First-principles data

Sc2NiP (#38) by DFT (r2SCAN) => states at the Fermi level 0.48 per eV per atom
KTh2Se6 (#71) by r²SCAN+rVV10 => states at the Fermi level 0.080 per eV per atom
Ca8IrPd2 (#12) by DFT (r2SCAN) => states at the Fermi level 0.55 per eV per atom
RhZnGa4 (#140) by DFT (r2SCAN) => states at the Fermi level 0.38 per eV per atom
Sc5Mg2Ni2Au (#127) by DFT (r2SCAN) => states at the Fermi level 0.63 per eV per atom
LaPtSb (#194) by r²SCAN+rVV10 => states at the Fermi level 0.26 per eV per atom
Sc4Al3Si (Pmm2) by DFT (r2SCAN) => states at the Fermi level 0.78 per eV per atom
K5Pu3O12 (P-62m) by r²SCAN+U => states at the Fermi level 0.045 per eV per atom
VZn2 (#63) by DFT (r2SCAN) => states at the Fermi level 0.36 per eV per atom
Ni5Pt7 (#5) by DFT (r2SCAN) => states at the Fermi level 1.06 per eV per atom
Sc5ZnAl4 (#123) by DFT (r2SCAN) => states at the Fermi level 0.44 per eV per atom
ordered BaMg0.2Zn0.8 (#123) by DFT (r2SCAN) => states at the Fermi level 0.73 per eV per atom